Calculated properties

With LAK, we obtain for Sc2Ni2BiSb in R3m (remark: doubtful: it includes the strain energy of another functional's geometry) a heat of formation of -0.67 eV atom⁻¹.
Calculations on Ba2Zr3O8 in C2/m with r2SCAN meta-GGA yield a heat of formation of -3.59 eV atom⁻¹.
With r2SCAN meta-GGA, we obtain for Ga3AlAs2Sb2 in Cm a heat of formation of -0.32 eV atom⁻¹.
Calculations on Mo3PtSe2S2Te4 in Cm with HSE06 hybrid DFT (remark: doubtful: it includes the strain energy of another functional's geometry) yield a heat of formation of -0.49 eV atom⁻¹.
With r2SCAN+D3(BJ)-ATM, we obtain for Zr3C in R-3m a heat of formation of -0.52 eV atom⁻¹.
With HSE06 hybrid DFT, we obtain for GdAgSi in P-62m (remark: doubtful: it includes the strain energy of another functional's geometry) a heat of formation of -0.59 eV atom⁻¹.
With DFT (PBEsol), we obtain for Sc6Bi2SbSe3 in C2/m a heat of formation of -1.23 eV atom⁻¹.
Calculations on Ru2GeSn in P4/mmm with r2SCAN meta-GGA yield a heat of formation of -0.11 eV atom⁻¹.
With GAM, we obtain for Cs2Hg2Br2ICl3 in Pm a heat of formation of -1.11 eV atom⁻¹.
With HSE06 hybrid DFT, we obtain for InSO3H in P-1 (remark: doubtful: it includes the strain energy of another functional's geometry) a heat of formation of -1.00 eV atom⁻¹.
Calculations on RhCu5Al6 in Cmmm with GAM (remark: doubtful: it includes the strain energy of another functional's geometry) yield a heat of formation of -0.33 eV atom⁻¹.
With r2SCAN meta-GGA, we obtain for Ba2SrAg3O6 in C2/m a heat of formation of -1.63 eV atom⁻¹.
Calculations on Ba2Au2Sn in Immm with DFT-LDA yield a heat of formation of -0.76 eV atom⁻¹.
With DFT (PBEsol), we obtain for Mg2HfTiP3N in C2/m a heat of formation of -0.78 eV atom⁻¹.
Calculations on YH2Cl in P6/mmm with SCAN (remark: doubtful: it includes the strain energy of another functional's geometry) yield a heat of formation of -1.29 eV atom⁻¹.
With HSE06 hybrid DFT, we obtain for Ta2NbO6 in P42/mnm (remark: doubtful: it includes the strain energy of another functional's geometry) a heat of formation of -2.65 eV atom⁻¹.
With vdW-DF2, we obtain for Pt12SnPb3 in Im-3m a heat of formation of -0.11 eV atom⁻¹.
With DFT-LDA, we obtain for Zn2HfSiO6 in R3 (remark: doubtful: it includes the strain energy of another functional's geometry) a heat of formation of -2.90 eV atom⁻¹.
With DFT (PBEsol), we obtain for RbAuC2 in P4/mmm a heat of formation of 0.25 eV atom⁻¹.
With DFT (PBEsol), we obtain for TiNb3Mo2Al4 in P1 a heat of formation of -0.22 eV atom⁻¹.
With mBEEF, we obtain for TaWS3Te in Cm (remark: doubtful: it includes the strain energy of another functional's geometry) a heat of formation of -0.69 eV atom⁻¹.
Calculations on Pd8TeS in P-4 with HSE06 hybrid DFT yield a heat of formation of -0.37 eV atom⁻¹.
With PET-OMAD-S (machine-learned potential), we obtain for Ca4RhAg3 in R-3m a heat of formation of -0.28 eV atom⁻¹.
Calculations on CaRhBi in Pnma with HSE06 hybrid DFT (remark: doubtful: it includes the strain energy of another functional's geometry) yield a heat of formation of -0.71 eV atom⁻¹.